Simulation summary

| Formula | Symmetry | Case | Functional | Mean nearest-neighbor distance dNN(Sn) [Å] | Mean nearest-neighbor distance dNN(Al) [Å] |
|---|---|---|---|---|---|
| Na6ZnAlSn | Cm, monoclinic | SL with (m, n) = (1, 1) | DFT-PBE | 2.603 | 2.469 |